Calculated properties

| Crystal | Symmetry | System | Method | Tensile surface stress averaged over directions [N/m] |
|---|---|---|---|---|
| YCo2In(100) slab | Pmma | half a layer of Co termination above YCoIn | r2SCAN | 2.1 |
| cubic Laves phase SrPd2 | Fd-3m | (100) surface, ending in half a plane of Pd over Sr | r2SCAN | 1.4 |
| V5SiB2 | I4/mcm | (101) surface, ending in half a plane of V over V and B | r2SCAN | 1.8 |
| Ruddlesden–Popper Sr3Ti2O7(110) slab | - | half a layer of O termination above Sr3Ti2O3 | r2SCAN | 0.6 |
| Ni3Sn | Pmmn | (100) surface, ending in Ni3Sn over Ni3Sn | r2SCAN | 3.7 |
| Sr5TeSe4(001) slab | I4/m | Sr5TeSe4 termination above Sr5TeSe4 | r2SCAN+rVV10 | 0.7 |
| SmRu2Ge2(001) slab | I4/mmm | half a layer of Sm termination above Ge | r2SCAN | 0.3 |
| PtAuIn2 | P-3m1 | (10-11) surface, ending in half a plane of Pt over In | r2SCAN | 0.3 |
| SrRh2Ga2(010) slab | Fddd | Ga termination above SrRh2 | r2SCAN | 1.8 |
| La3MnFeS7(10-10) slab | P63 | half a layer of Mn termination above S | r2SCAN | 0.1 |
| Au2InSn(010) slab | Pmmn | half a layer of InSn termination above 2 Au | r2SCAN | 0.9 |
| As2Se2S(100) slab | C2/m | Se termination above As | r2SCAN+rVV10 | 0.1 |
| UO2(SeO3) | P21/m | (001) facet, Se termination above 2 O | r2SCAN+rVV10 | -0.5 |
| Zr4SiC3(10-12) slab | P63/mmc | half a layer of Zr termination above C, Si, half a layer of Zr, ZrC, half a layer of Zr, Zr, 2 C, C, Si, Zr, half a layer of Zr and ZrC | r2SCAN | 2.9 |
| LaNiSn2(131) slab | Cmcm | Ni termination above Sn | r2SCAN | 0.6 |
| Ag2SnSe2S | Cmc21 | (100) surface, ending in Se over Ag | r2SCAN+rVV10 | 0.1 |
| Cr3S4-type FeTi2S4(100) slab | - | half a layer of Fe termination above S | r2SCAN | -1.1 |
| WSb2O6(100) slab | P-1 | O termination above Sb | r2SCAN | 0.4 |
| V7Al45(100) slab | C2/m | half a layer of V termination above Al | r2SCAN | 1.4 |
| Sc4ZrN5 | Immm | (011) surface, ending in half a plane of N over Sc, N, Sc, N and Zr | r2SCAN | 1.0 |
| monoclinic Nb12O29(100) slab | - | half a layer of O termination above Nb, O, half a layer of O, Nb, O, O, half a layer of O and Nb | r2SCAN | 3.5 |
| Ta7Mo(112) slab | C2/m | Ta7Mo termination above Ta7Mo | r2SCAN | 2.8 |
| HfAu4In(001) slab | C2/m | half a layer of In termination above Au | r2SCAN | 1.2 |
| Sr2Bi2O2Se3(20-1) slab | C2/m | Se termination above Bi | r2SCAN | -0.1 |